compound & symmetry & case & experimental value & functional & remark & result \\
\hline
Zr2MgTi5Ru4 & I4mm & close pair & - & r²SCAN & - & mean density of states in a window of roughly ±0.4 eV centred on E_F 0.672 states/eV per atom; energy of the pair relative to the two isolated defects 0.280 eV \\
Y6PbGe3Si4 & P1 & - & - & r²SCAN & - & mean density of states in a window of roughly ±0.4 eV centred on E_F 0.407 states/eV per atom; ΔH_mix relative to Y3Ge2Si2 (C2/m) and Y3Pb2Si2 (C2/m) 16.13 meV per atom \\
CaMgIn & P4/nmm & - & - & PBEsol & - & mean density of states in a window of roughly ±0.4 eV centred on E_F 0.513 states/eV per atom \\
MgNiSi3 & C2/m & Ni-site Pt (Pt_Ni), on 1 of 10 sublattice sites & - & mBEEF & - & mean density of states in a window of roughly ±0.4 eV centred on E_F 0.234 states/eV per atom \\
ScCo4Zn & F-43m & neutral Co-on-Zn antisite, 24-atom cell & - & r2SCAN+rVV10 & - & mean density of states in a window of roughly ±0.4 eV centred on E_F 0.898 states/eV per atom; spin polarization near E_F -57.05 %; net spin magnetic moment per cell 25.48 Bohr magnetons; highest spin magnetic moment among all atomic sites 1.899 Bohr magnetons \\
Nb2CuC & P63/mmc & Mo substituting for Nb, 1 in 16 & - & r²SCAN & - & mean density of states in a window of roughly ±0.4 eV centred on E_F 0.609 states/eV per atom \\
W3Mo2GeSi9 & Fmm2 & neutral W vacancy (next to 10 Si), 45-atom cell & - & PBEsol & - & mean density of states in a window of roughly ±0.4 eV centred on E_F 0.141 states/eV per atom \\
Ta2NbW4 & Cm & Zr substituting for Ta (8-fold site), 1 in 8 & - & r²SCAN & - & mean density of states in a window of roughly ±0.4 eV centred on E_F 0.687 states/eV per atom \\
Hf4ZrTiN6 & P3 & neutral Hf vacancy defect (Vac_Hf) (site 1 of 2), calculated in a cell of 36 atoms & - & PBEsol & - & mean density of states in a window of roughly ±0.4 eV centred on E_F 0.280 states/eV per atom \\
Co4AsSb3 & Pmm2 & As-site Bi (Bi_As), on 1 of 4 sublattice sites & - & LDA & - & mean density of states in a window of roughly ±0.4 eV centred on E_F 0.750 states/eV per atom \\
Hf2NbPd9 & P4/mmm & Hf-site Zr (Zr_Hf), on 1 of 4 sublattice sites & - & r²SCAN & - & mean density of states in a window of roughly ±0.4 eV centred on E_F 0.761 states/eV per atom \\
YSc3Cu4 & P4/mmm & Nb substituting for Sc (site 3 of 3), 1 in 12 & - & PBEsol & doubtful: the average over energy may be far from the value at the Fermi level itself, and can even change the other way & mean density of states in a window of roughly ±0.4 eV centred on E_F 0.860 states/eV per atom \\
HfZrMoRh & P4mm & neutral Mo antisite on the Rh site (Mo_Rh), calculated in a cell of 32 atoms & - & r2SCAN+SOC & - & mean density of states in a window of roughly ±0.4 eV centred on E_F 0.805 states/eV per atom \\
Sc3Pd12Al & P4/mmm & - & - & r2SCAN+D3(BJ)-ATM & - & mean density of states in a window of roughly ±0.4 eV centred on E_F 0.637 states/eV per atom \\
ZrSnS2Te2 & P3m1 & Sn-site Bi (Bi_Sn) (next to 6 S), on 1 of 8 sublattice sites & - & r2SCAN+rVV10 & - & mean density of states in a window of roughly ±0.4 eV centred on E_F 0.292 states/eV per atom \\
β-Cu3V2O8 & - & - & - & PBEsol & not the ground state; doubtful: the moment doesn't fit the electron count, so bands are partly filled on this k-mesh & mean density of states in a window of roughly ±0.4 eV centred on E_F 0.276 states/eV per atom; spin polarization near E_F -24.56 %; highest spin magnetic moment among all atomic sites 0.551 Bohr magnetons \\
C15 TiCo2 & Fd-3m & Sb substituting for Ti, 1 in 16 & - & LDA & - & mean density of states in a window of roughly ±0.4 eV centred on E_F 1.407 states/eV per atom \\
MoP & P3m1 & Mo-site K (K_Mo), on 1 of 18 sublattice sites & - & PBEsol & - & mean density of states in a window of roughly ±0.4 eV centred on E_F 0.405 states/eV per atom \\
SrRhAuGa2 & P4/nmm & neutral Sr vacancy, 30-atom cell & - & r²SCAN & - & mean density of states in a window of roughly ±0.4 eV centred on E_F 0.393 states/eV per atom \\
Hf3MnIr2 & P4/mmm & - & - & r²SCAN & - & mean density of states in a window of roughly ±0.4 eV centred on E_F 0.425 states/eV per atom \\
MnAl & Pm-3m & - & MnAl (τ, P4/mmm): ordered moment = 1.94 μB (for Mn) & HSE06 & - & mean density of states in a window of roughly ±0.4 eV centred on E_F 0.332 states/eV per atom; spin polarization near E_F -58.36 %; highest spin magnetic moment among all atomic sites 3.935 Bohr magnetons \\
Sr2Ir2GaSi & P4mm & neutral Ir antisite on the Ga site (Ir_Ga), calculated in a cell of 24 atoms & - & v2-sregTM & - & mean density of states in a window of roughly ±0.4 eV centred on E_F 0.441 states/eV per atom \\
ZrTa3C4 & Pmmm & neutral Ta vacancy defect (Vac_Ta) (site 2 of 2), calculated in a cell of 32 atoms & - & r²SCAN & - & mean density of states in a window of roughly ±0.4 eV centred on E_F 0.238 states/eV per atom \\
MgSc5 & P-6m2 & - & - & r²SCAN & - & mean density of states in a window of roughly ±0.4 eV centred on E_F 1.581 states/eV per atom \\